First-principles data

formula & symmetry & system & theory & remark & result \\
\hline
ordered In$_{0.75}$Al$_{0.25}$As & P-43m, no. 215 & W replacing In, chemically ordered alloy & r2SCAN+rVV10 with HSE06 band edges & a further charge may be stable & lowest value of q among the stable charge states 0.00 e \\
the gas-phase reaction In(iPr-fmd)3 + H2O → In(OH)(iPr-fmd)2 + HiPr-fmd & - & iPr-fmd: N,N'-diisopropylformamidinato & transition-state theory on PBE0-D3(BJ)//ωB97M-V & not checked against measurements; the saddle lies below the separated products; the reactants first form a complex; the barrier from the reactants' complex may be much higher & common logarithm of the pseudo-unimolecular rate constant in s⁻¹ at 200 °C with the co-reactant at 100 Pa 5.8; common logarithm of the pseudo-unimolecular rate constant in s⁻¹ at 300 °C with the co-reactant at 100 Pa 6.1; common logarithm of the pseudo-unimolecular rate constant in s⁻¹ at 400 °C with the co-reactant at 100 Pa 5.6 \\
OH-terminated amorphous SiO$_2$ (4.1 OH nm⁻²) & - & (1-ethyl-1,4-cyclohexadiene)(ethylbenzene)ruthenium adsorbed, 1.45 nm² periodic slab, gas held at 10 Pa & transition-state theory on HSE06-D3(BJ)//r2SCAN+rVV10 & not checked against measurements; one patch of a glass that a learned potential made; the reference surface relaxed to a lower form; the slab has a lower form & base-10 logarithm of the equilibrium fractional coverage of the intact adsorbate at 250 °C, without reactions -3.0 \\
amorphous InGaZnO$_4$ & - & O atom (neighbours Ga at 1.91 Å (which has 4 O), Zn at 2.02 Å (4 O), In at 2.04 Å (5 O), In at 2.41 Å (6 O)), sample 3, generated by quenching, no defect introduced, smeared by 1 eV, energy axis anchored to the peak position measured for ZnO & LAK with a full core hole on r2SCAN geometries & such values missed their lab check; a learned potential made the glass & oxygen K-edge photoabsorption onset (defined by σ reaching 0.25 Mb) 531.87 eV; O K-edge XAS centroid (528–548 eV) 538.46 eV; position of the 1st of 3 absorption peaks at the O K edge 533.6 eV; position of the 2nd of 3 oxygen K-edge absorption peaks 537.6 eV; hν at O K-edge XAS peak 3 of 3 539.4 eV \\
reaction SiCl* + H* → HCl* + Si* on Si-terminated tetragonal MoSi2(112) precovered with 14.5 O per nm² & - & slab area 1.24 × 10⁻¹⁴ cm² per cell & optB88-vdW//rev-vdW-DF2 & the same calculation in rev-vdW-DF2 missed its lab check on clean surfaces' barriers; the layer has a lower arrangement that the search missed; the barrier may be too high, as the path starts above the reactants' lowest state; the surface itself rearranges; the layer rearranges into a higher form than its reference, and a lower one may exist; may include a further rebuilding of the surface & change in transition-state energy from the clean surface, with both energies relative to the gas 2.71 eV \\
corundum (alumina) & - & Au replacing Al, charge state +2, free-carrier scattering neglected, defect concentration 1 × 10²⁰ cm⁻³, directionally averaged & r2SCAN + T-matrix and Boltzmann transport & this method missed its lab check on dopants that give free carriers; the defect's scattering is probably a little low; may not be converged in the phonon mesh & LTC at 300 K with a 20 nm boundary MFP 10.3 W m⁻¹ K⁻¹; LTC at 300 K with a 100 nm boundary MFP 14.9 W m⁻¹ K⁻¹; LTC at 300 K with a 1000 nm boundary MFP 20.5 W m⁻¹ K⁻¹ \\
organosilicate glass (SiCOH) with CH3/Si = 1/3 (Si$_{30}$C$_{10}$O$_{55}$H$_{30}$ model) & - & one NH3 molecule, at rest in the lowest-energy site of one cell, centered 2.8 Å from the nearest atom of the pristine glass, shortest contact H–O 2.44 Å & r2SCAN+rVV10 & the glass is a bond-switching model & harmonic vibrational frequency of the guest's highest mode with the glass atoms frozen 3560 cm⁻¹; 2nd highest harmonic normal-mode frequency of the gas species with the glass network fixed 3550 cm⁻¹; ω$_{harm}$ of the guest (3rd highest mode, fixed host) 3430 cm⁻¹; harmonic vibrational frequency of the guest's 4th highest mode with the glass atoms frozen 1640 cm⁻¹; harmonic vibrational frequency of the guest's 5th highest mode with the glass atoms frozen 1640 cm⁻¹; harmonic vibrational frequency of the guest's 6th highest mode with the glass atoms frozen 1070 cm⁻¹ \\
Al3Zr & I4/mmm & randomly placed interstitial O atoms, D023 structure, 12.0 per 100 lattice sites & GGA-PBEsol & - & d$_{min}$(O–O) 2.58 Å; closest O···Zr contact 2.15 Å; closest O···Al contact 1.80 Å; d$_{min}$(Zr–Zr) 3.74 Å; closest Zr···Al contact 2.75 Å; d$_{min}$(Al–Al) 2.60 Å \\
hydroxylated m-ZrO$_2$(-111) with 4.5 bridging OH/nm² & - & full inhibitor layer of (dimethylamino)trimethylsilane (bound by SiMe3(NMe2) + H* → SiC3H9* + C2H7N), 1.33 nm² surface unit cell, packing density 3.0 molecules/nm² & ωB97M-V//r2SCAN+rVV10 & r2SCAN+rVV10 missed its lab check on layers' densities and losses & mean reaction energy, ΔE$_{rxn}$, per molecule -1.10 eV; reaction energy of putting back the most weakly held molecule -1.06 eV \\
OH-functionalized Si(100)-(2×1) with one OH/H pair on each dimer, identically oriented throughout the row & - & reaction O-H* + SiH2Cl2 → O-SiH2Cl* + HCl (first ligand exchange), simulation box cross-sectional area: 1.18 nm2 & rev-vdW-DF2//r2SCAN+rVV10 & r2SCAN+rVV10 missed its lab check on barriers & transition-state energy above the adsorbed reactants 0.44 eV; E(TS) − E(separated reactants) -0.05 eV; E$_a$,rev (from adsorbed products) 0.58 eV; overall E$_a$ (max. rise from any state to a later state, incl. desorption) 0.44 eV \\
aqueous cleavage of the Si-F bond of Si(OH)3-F by HO2⁻ (keeping its O-O bond) & - & microsolvated by 3 extra waters, 1 mol/L etchant, associative route & ωB97M-V/SMD//B3LYP-D4 & this method missed its lab check; the change with temperature is unreliable & activation free energy at 80 °C (largest rise from the reactants or any earlier minimum) 31.6 kJ mol⁻¹; lg(k/s⁻¹) per bond from Eyring theory at 80 °C and c(etchant) = 1 mol/L 8.2 \\
aqueous conversion of [MoO2(H3SiO4)(OH)(H2O)2] (distorted octahedral, singlet, ligand bound by 1 O, protonated at O ×3) to [MoO2(H3SiO4)(OH)] (tetrahedral, singlet, ligand bound by 1 O, protonated at O ×3) & - & balanced by liquid water; ligand, in any protonation state: silicate & r2SCAN-D4/SMD//B3LYP-D4 with no outer waters & not checked against measurements & ΔG° at 25 °C -3.7 kJ mol⁻¹ \\
clean Cu(111) single-crystal surface & - & ordered monolayer of the alkyne C8H6 (R-C≡CH → RCC* + ½ H2, R = phenyl), areal density 3.64 nm⁻², 1-molecule supercell & rev-vdW-DF2 & this kind of calculation missed its lab check & film thickness from the topmost atom of the uncoated substrate to the topmost atom of the monolayer, ignoring hydrogen 5.6 Å \\
restructured a-Si$_3$N$_4$ with NH$_2$ and NH groups after adsorption of 3.4 HF molecules per nm² & - & periodic surface cell, 1.16 nm² in area & r2SCAN+rVV10 & a rebuilt layer, which a real surface needn't reach; from a provisional projection; one patch of a glass that a learned potential made & mean ICOHP per F–Si bond, added F with 1 Si neighbours -8.40 eV; mean BO(F–Si) by ICOBI, added F bonded to 1 Si 0.62 \\
SiO(ads) on Rh(111) & - & - & RPBE//rev-vdW-DF2 & the same calculation in rev-vdW-DF2 missed its lab check on binding energies & harmonic ΔG$_{ads}$ at 200 °C, 10 Pa -1.31 eV; harmonic ΔG$_{ads}$ at 300 °C, 10 Pa -1.08 eV; harmonic ΔG$_{ads}$ at 400 °C, 10 Pa -0.85 eV \\
pair of neutral Y and Cd atoms in vacuum & - & lowest-energy state found, with respect to the isolated atoms & scalar-relativistic r2SCAN & not checked against measurements & pair interaction energy at an interatomic distance of 1.3 Å 62.20 eV; pair interaction energy at an interatomic distance of 1.4 Å 42.59 eV; pair interaction energy at an interatomic distance of 1.5 Å 29.51 eV; pair interaction energy at an interatomic distance of 1.6 Å 20.58 eV; pair interaction energy at an interatomic distance of 1.8 Å 10.09 eV; pair interaction energy at an interatomic distance of 2 Å 4.892 eV \\